DFT results

RS-DDH run on zirconium molybdate [C2/m], -0.8% uniaxial deformation along [001] finished: calculated min. direct gap = 4.962 eV
r2SCAN run on Nb3TaRu4 [P4/mmm] finished: density = 11.30 g/cm³, average nearest-neighbor distance ⟨d_NN⟩ = 2.711 Å, unit-cell parameter a = 3.036 Å, c = 13.77 Å, average distance from the Ru site to its 8 nearest neighbors = 2.754 Å
PBEsol run on NiF3 [R-3] finished: unit-cell parameter a = 4.773 Å, c = 12.89 Å, density = 4.530 g/cm³, average nearest-neighbor distance ⟨d_NN⟩ = 1.842 Å
HSE06 run on InGa2AlSb4 [C2] finished: calculated energy band gap = 0.98 eV
r2SCAN+SOC run on KRb5Au2Br4 [C2/m] finished: calculated min. direct gap = 3.657 eV
WC run on Ba4AsTe2Br [I4/mmm], keeping the Ba4SbTe2Br lattice finished: calculated energy band gap = 0.70 eV
r2SCAN run on BaMn2NP [Cmcm] (remark: not the ground state; doubtful: it relaxed to a cell whose proportions differ from the given one's by over 8%) finished: volume per atom = 19.0 Å^3/atom
SevenNet-l3i5 (machine-learned potential) run on Zr2Mo2CrC5 [R3m], +2% uniaxial deformation along [0001], cell otherwise fixed finished: energy relative to the unstrained structure = 5.431 meV/atom, uniaxial stress σ (positive in tension) = 7.793 GPa
r2SCAN+SOC run on Pt5InGe [P4/mmm], -0.75% biaxial strain in the (001) plane finished: D(E) averaged from about 0.2 eV below to about 0.2 eV above E_F = 0.426 states/eV per atom
MACE-MPA-0 (machine-learned potential) run on Ti2Ru [P-3m1] finished: volume per atom = 15.1 Å^3/atom
r2SCAN+rVV10 run on LuFeSi [P4/nmm] finished: ΔE_f = -0.53 eV atom⁻¹
r2SCAN run on Fe4Ni5 [I4/mmm] finished: unit-cell parameter a = 7.622 Å, c = 3.462 Å, density = 8.532 g/cm³, average nearest-neighbor distance ⟨d_NN⟩ = 2.464 Å
r2SCAN run on Fe2Co7Pt3 [Cm], ε_biax = -2% in the (001) plane finished: magnetization M = 1.63 μB/atom
PBEsol run on Zr2Mo2C3N [R-3m] finished: volume per atom = 11.2 Å^3/atom
rVV10 run on W2TiSe6 [P-6m2], on the lattice of W2TiS6 finished: calculated energy band gap = 0.00 eV
r2SCAN run on SrCaIrRh3 [R3m], ε_biax = +1% in the (11-20) plane finished: c = 13.12 Å, density = 9.363 g/cm³, average nearest-neighbor distance ⟨d_NN⟩ = 2.833 Å, minimum distance from Ca to its nearest neighbors = 3.128 Å, maximum first-shell Ca–neighbour separation r_max = 3.333 Å, (11-20) out-of-plane strain = -0.917 %
HSE06@PBE run on InGaPAs [Cm] finished: calculated energy band gap = 0.80 eV
TASK run on PbCdZn2Se4 [P3m1] finished: directional harmonic mean hole mass ⟨1/m_h*⟩⁻¹ = 0.746 m0
r2SCAN run on Sr3CaS4 [P4/mmm] finished: lowest Γ-point phonon frequency excluding acoustic modes (imaginary reported as negative) = 64.52 1/cm
PBEsol run on Cd3BeSe4 [R3m] finished: elastic constant C13 = 40.89 GPa, elastic constant C33 = 107.9 GPa, elastic constant C44 = 15.39 GPa, Poisson's ratio (Voigt–Reuss–Hill average) = 0.361, longitudinal sound velocity v_l (polycrystalline) = 3.767 km s⁻¹, transverse elastic wave velocity in the polycrystal = 1.759 km s⁻¹
PBEsol run on Ti5Ir6Cu [Immm] finished: volume per atom = 14.3 Å^3/atom
PBEsol+SOC run on MnAl [Pm-3m], spins parallel finished: D(E) averaged from about 0.4 eV below to about 0.4 eV above E_F = 0.986 states/eV per atom, highest spin magnetic moment among all atomic sites = 1.855 μB, highest atom-resolved orbital moment m_L in absolute value = 0.038 μB [expt.: MnAl (τ, P4/mmm): ordered moment 1.94 μB (for Mn)]
PBEsol run on Ga5Al3N8 [R3m] finished: directional harmonic mean hole mass ⟨1/m_h*⟩⁻¹ = 0.583 m0
PET-MAD-S 1.6 (machine-learned potential) run on In4Ga2AlP7 [R3m], +0.5% uniaxial deformation along [1-100] finished: volume per atom = 23.4 Å^3/atom
RPA@r2SCAN run on ZrW2NbC4 [C2/m] (remark: doubtful: the cells may differ in a second way, such as a distortion that only some of them made, so their differences needn't come from the stated change) finished: ΔE_f = -0.39 eV atom⁻¹
r2SCAN run on B2Al5As4Bi3 [R3m] finished: unit-cell parameter a = 4.046 Å, c = 70.48 Å, density = 5.399 g/cm³, average nearest-neighbor distance ⟨d_NN⟩ = 2.431 Å, minimum distance from B to its nearest neighbors = 2.368 Å, maximum first-shell B–neighbour separation r_max = 2.460 Å
PET-MAD-S 1.6 (machine-learned potential) run on YZrGe [I4/mmm] finished: Voigt–Reuss–Hill shear modulus = 47.26 GPa, E_VRH = 117.4 GPa, elastic constant C11 = 116.9 GPa, elastic constant C12 = 55.17 GPa, elastic constant C13 = 48.44 GPa, elastic constant C33 = 148.3 GPa
GLLB-SC run on β-Li3N [P63/mmc], +1.5% shear strain between [11-20] and [1-100] finished: CBM effective mass = 0.43 m0
HSE06 run on HfSiGe2O8 [C2/m], C2/m order with 67% unlike pairs finished: calculated energy band gap = 4.46 eV
PET-OMat-S (machine-learned potential) run on Zr4MoCo [I422] finished: ΔE_f = -0.05 eV atom⁻¹
HSE03 run on MnFe2PtPd2 [P4mm], on the lattice of MnFe2PtNi2 finished: calculated energy band gap = 0.00 eV
MACE-MPA-0 (machine-learned potential) run on CsTlZn2Sb2 [P-3m1] finished: bulk modulus = 26 GPa